Calculated properties

We ran DFT (r2SCAN) on an O vacancy in amorphous InGaZnO4 (cooled at 3 K/ps) (remark: a learned potential made the glass; not checked against measurements) and found that its standard deviation over samples of the long-range migration barrier from the deepest site (charge +2) is 0.32 eV.